Computed values

Formula, Case, Theory, Remark, Al 2p3/2 CLS relative to the substrate component [eV]
"hydroxylated α-Al2O3(0001), with 15.3 bridging OH per nm²", "Al atom (bonded to 3 O, and to O of the surface) of intact adsorbed Al(OiPr)3, coverage 0.73 per nm²", PBEsol ΔSCF on r2SCAN+rVV10 geometries, "its lab check passed, but had no case like this", 0.81